## huntite-type LaFe3B4O12, neutral B vacancy defect (site 2 of 2), calculated in a cell of 40 atoms
HSE06 results
remark: not the ground state
calculated energy gap between occupied and unoccupied states: 1.370 eV
net spin magnetic moment per cell: 27 μ_B
largest local spin magnetic moment μ_spin: 4.207 μ_B

## SnSi4 in I-4m2, tetragonal, neutral Sn vacancy defect, calculated in a cell of 30 atoms
HSE06 results
calculated energy gap between occupied and unoccupied states: 0.000 eV

## indium vanadate-III, Zn-on-vanadium substitution, 1 out of 6
B3LYP results
calculated energy gap between occupied and unoccupied states: 1.346 eV
net spin magnetic moment per cell: 3 μ_B
largest local spin magnetic moment μ_spin: 0.883 μ_B

## IrAsTe in Pmn21, orthorhombic, neutral As vacancy defect, calculated in a cell of 24 atoms
HSE06 results
remark: doubtful: a missing or small moment may come from starting with too little spin, or none
calculated energy gap between occupied and unoccupied states: 0.000 eV
net spin magnetic moment per cell: 0.000 μ_B
largest local spin magnetic moment μ_spin: 0.000 μ_B

## chalcopyrite-type zinc silicon phosphide, Rh-on-Si substitution, with 25% rhodium
vdW-DF-cx+U results
calculated energy gap between occupied and unoccupied states: 0.000 eV

## Mo3Zn2N in P4132, cubic, P-on-N substitution, 1 out of 4
GAM results
calculated energy gap between occupied and unoccupied states: 0.000 eV

## CsRb2IrO4 in I-4m2
HSE06 results
calculated energy gap between occupied and unoccupied states: 1.613 eV
largest local spin magnetic moment μ_spin: 0.805 μ_B

## Ge7C in Imm2, orthorhombic, neutral interstitial Cu atom, calculated in a cell of 32 atoms
r²SCAN+rVV10 results
calculated energy gap between occupied and unoccupied states: 0.000 eV

## Ge2Sb4STe7 in Cm, monoclinic, neutral Te vacancy defect (site 2 of 7), calculated in a cell of 42 atoms
r²SCAN+rVV10 results
calculated energy gap between occupied and unoccupied states: 0.000 eV

## Sc7NiCl12 in R-3, rhombohedral
HSE06 results
calculated energy gap between occupied and unoccupied states: 1.095 eV
largest local spin magnetic moment μ_spin: 0.659 μ_B

## CaLa2RuO6 in P21/c, monoclinic, neutral La interstitial, calculated in a cell of 40 atoms
HSE06 results
calculated energy gap between occupied and unoccupied states: 1.797 eV
net spin magnetic moment per cell: 5 μ_B
largest local spin magnetic moment μ_spin: 1.317 μ_B

## Hg3Zn3S2Se4 in P3m1, trigonal, Al-on-Zn substitution (site 2 of 3), 1 out of 12
r²SCAN+D4 results
calculated energy gap between occupied and unoccupied states: 0.000 eV

## In2GaPAs2 in Pm, monoclinic, neutral In on the Ga site (next to 3 As and 1 P), calculated in a cell of 24 atoms
PBEsol results
calculated energy gap between occupied and unoccupied states: 0.000 eV

## HfZrS2Te2, sheet
HSEsol results
calculated energy gap between occupied and unoccupied states: 0.000 eV

## SnSi5C6 in P-4m2, tetragonal, neutral C vacancy defect (site 2 of 3), calculated in a cell of 48 atoms
HSE06 results
calculated energy gap between occupied and unoccupied states: 0.000 eV
largest local spin magnetic moment μ_spin: 0.000 μ_B

## Ta3Nb5P8 in P1, triclinic
SCAN+rVV10 results
calculated energy gap between occupied and unoccupied states: 0.000 eV

## In2Al5P4As3 in R3m, neutral In vacancy (site 2 of 2), 42-atom cell
HSE06 results
calculated energy gap between occupied and unoccupied states: 0.000 eV

## LaSb5O12 in R-3m, rhombohedral, Sm-on-La substitution, 1 out of 4
HSE06 results
calculated energy gap between occupied and unoccupied states: 2.999 eV
net spin magnetic moment per cell: 5 μ_B
largest local spin magnetic moment μ_spin: 4.988 μ_B

## MgCd2Se3 in C2/m, Ga substituting for Cd (site 1 of 3), 1 in 12
optPBE-vdW results
calculated energy gap between occupied and unoccupied states: 0.000 eV

## kesterite Cu2ZnGeTe4, Re-on-Cu substitution (site 2 of 2), 1 out of 8
HSE06 results
calculated energy gap between occupied and unoccupied states: 0.000 eV

## stannite-type CZGSe, Mn-on-Ge substitution, 1 out of 4
GAM results
remark: doubtful: the moment doesn't fit the electron count, so bands are partly filled on this k-mesh
calculated energy gap between occupied and unoccupied states: 0.000 eV

## Ca2BiAsO6 in Cmc21, orthorhombic, Zr-on-Bi substitution, 1 out of 4
LDA results
calculated energy gap between occupied and unoccupied states: 0.571 eV

## HgTe in F-43m, Sb substituting for Hg, 12.5% Sb
HSE06 results
calculated energy gap between occupied and unoccupied states: 0.000 eV

## SnGe7SeTe7 in P1, triclinic
rVV10 results
calculated energy gap between occupied and unoccupied states: 0.068 eV

## CdSnPSb in Cc
PBEsol results
calculated energy gap between occupied and unoccupied states: 0.016 eV

## KAsS3 in P21, monoclinic, neutral S on the As site, calculated in a cell of 30 atoms
r²SCANh results
calculated energy gap between occupied and unoccupied states: 1.238 eV
net spin magnetic moment per cell: 1 μ_B
largest local spin magnetic moment μ_spin: 0.282 μ_B

## In4PAs2Sb in P-42m, tetragonal
SOGGA results
calculated energy gap between occupied and unoccupied states: 0.045 eV

## MgY2HfO6 in P21/c, N substituting for O (site 3 of 3), 1 in 24
r²SCAN0 results
calculated energy gap between occupied and unoccupied states: 3.924 eV
net spin magnetic moment per cell: 1 μ_B
largest local spin magnetic moment μ_spin: 0.740 μ_B

## Pb4S2SeTe in Pmm2, orthorhombic, I-on-Te substitution, 1 out of 4
r²SCAN+rVV10+SOC results
calculated energy gap between occupied and unoccupied states: 0.000 eV

## monoclinic CaGe2O5, Ir-on-Ca substitution, 1 out of 4
SCAN+rVV10 results
calculated energy gap between occupied and unoccupied states: 0.861 eV

## wurtzite ZnO in P63mc, Hf substituting for Zn, 1 in 18
DD-r²SCANH results
calculated energy gap between occupied and unoccupied states: 0.000 eV

## MgSnSb in P1, triclinic
HISS results
calculated energy gap between occupied and unoccupied states: 0.066 eV